| compound | space group | system | method | remark | result |
|---|---|---|---|---|---|
| tetragonal Nb₂SnPbO₆ | P4/mmm | - | LAK | - | DOS within ~0.2 eV of EF 0.405 states/eV per atom |
| tetragonal TaHfCN | P4/mmm | - | r²SCAN | - | DOS within ~0.2 eV of EF 0.317 states/eV per atom; Fermi-surface average of vF 9.113 10⁵ m/s |
| rhombohedral Hg₂Ti₃Zr₃ | R32 | - | DFT-LDA | - | DOS within ~0.2 eV of EF 0.716 states/eV per atom |
| hexagonal Pd₂Ge | P6₃/mmc | at 6 GPa | LAK | - | DOS within ~0.2 eV of EF 0.422 states/eV per atom |
| trigonal MoTiS₂Se₂ | P3m1 | - | r²SCAN | doubtful | DOS within ~0.2 eV of EF 0.180 states/eV per atom |
| Cr2CN | P-6m2 | -1.5% uniaxial strain along [0001] | SCAN | - | DOS within ~0.2 eV of EF 0.461 states/eV per atom |
| CsCl-type SiRu | Pm-3m | (001) in-plane biaxial strain of -0.8% | r²SCAN | - | DOS within ~0.2 eV of EF 0.105 states/eV per atom |
| hexagonal NbFeSe₄ | P-6m2 | - | r²SCAN | - | DOS within ~0.2 eV of EF 0.591 states/eV per atom; near-EF spin polarization 8.92 %; largest local magnetic moment (spin contribution) 2.476 μB |
| Zr2TaNb2N5 | R3m | - | GGA-PBEsol | - | DOS within ~0.2 eV of EF 0.402 states/eV per atom |
| trigonal Mn₂Sb₂Te₅ | P-3m1 | ε_[11-20] = +0.75%, uniaxial | PBE+D3(BJ) | - | DOS within ~0.2 eV of EF 0.274 states/eV per atom; near-EF spin polarization 12.35 %; largest local magnetic moment (spin contribution) 4.131 μB; E_strain 0.188 meV/atom; stress along the uniaxial loading direction (positive for tension) 0.370 GPa |
| tetragonal AlZr | P4/mmm | ε_[001] = +0.8%, uniaxial | revTPSS | - | DOS within ~0.2 eV of EF 0.741 states/eV per atom; Fermi-surface average of vF 4.924 10⁵ m/s; E_strain 0.497 meV/atom; stress along the uniaxial loading direction (positive for tension) 0.858 GPa |
| cubic CrSi (chromium monosilicide) | P2₁3 | (001) in-plane biaxial strain of +2% | GGA-PBEsol | - | DOS within ~0.2 eV of EF 1.107 states/eV per atom; E_strain 12.62 meV/atom; average of the two in-plane principal stresses (tension taken as positive) 8.351 GPa |
| orthorhombic Ni₂PdPtFe₄ | Pmm2 | (100) in-plane biaxial strain of -3% | GGA-PBEsol | - | DOS within ~0.2 eV of EF 0.822 states/eV per atom; near-EF spin polarization -47.81 %; largest local magnetic moment (spin contribution) 2.784 μB; E_strain 18.56 meV/atom; average of the two in-plane principal stresses (tension taken as positive) -8.277 GPa |
| tetragonal FeLa₂SiO₆ | P4/mmm | - | GGA-PBE | - | DOS within ~0.2 eV of EF 0.214 states/eV per atom; near-EF spin polarization -50.09 %; largest local magnetic moment (spin contribution) 2.297 μB |
| CuSnO₂ | - | two-dimensional structure, uniaxially strained by +1.6% along a shortest lattice vector, transverse dimensions unchanged | GGA-PBE | doubtful | DOS within ~0.2 eV of EF 0.239 states/eV per atom |
| GaSb | Cmcm | at 2 GPa | DFT-LDA | - | DOS within ~0.2 eV of EF 0.344 states/eV per atom; Fermi-surface average of vF 10.40 10⁵ m/s; enthalpy with the R-3m phase taken as zero -204.3 meV/atom |
| trigonal Ni₃CoGeSi | P3m1 | at the lattice parameters of PdNi₃GeSi | GGA-PBEsol | - | DOS within ~0.2 eV of EF 0.638 states/eV per atom; free-carrier plasma energy averaged over all directions 4.396 eV; ab-plane unscreened plasma frequency 4.995 eV; free-carrier plasma energy in the c direction 2.841 eV; ρ0λ averaged over transport directions 11.17 10⁻¹⁶ Ω m²; resistivity–mean free path product in the basal plane 8.940 10⁻¹⁶ Ω m² |
| rhombohedral Zr₂Hf₂C₃N | R3m | ε_[0001] = +2%, uniaxial | DFT-LDA | - | DOS within ~0.2 eV of EF 0.170 states/eV per atom; E_strain 6.713 meV/atom; stress along the uniaxial loading direction (positive for tension) 8.838 GPa |
| hexagonal WVSe₄ | P-6m2 | at the lattice parameters of TaWSe₄ | GGA-PBE | - | DOS within ~0.2 eV of EF 0.181 states/eV per atom; near-EF spin polarization -43.25 %; largest local magnetic moment (spin contribution) 1.246 μB |
| tetragonal Al₂NiRh | P4/mmm | (001) in-plane biaxial strain of -3.6% | RPBE | - | DOS within ~0.2 eV of EF 0.382 states/eV per atom; Fermi-surface average of vF 5.233 10⁵ m/s; E_strain 15.68 meV/atom; average of the two in-plane principal stresses (tension taken as positive) -5.345 GPa |
| trigonal Ge₄PbC₃ | P3m1 | at the lattice parameters of Ge₄SnC₃ | GGA-PBEsol | - | DOS within ~0.2 eV of EF 0.218 states/eV per atom |
| rhombohedral In₃Au₂Pd | R3m | at 8 GPa | GGA-PBE | - | DOS within ~0.2 eV of EF 0.379 states/eV per atom |
| trigonal Nb₂BiSbS₄ | P-3m1 | - | GGA-PBE | - | DOS within ~0.2 eV of EF 0.244 states/eV per atom |
| CuIn | R-3m | on the lattice of AuIn | GGA-PBEsol | - | DOS within ~0.2 eV of EF 0.429 states/eV per atom |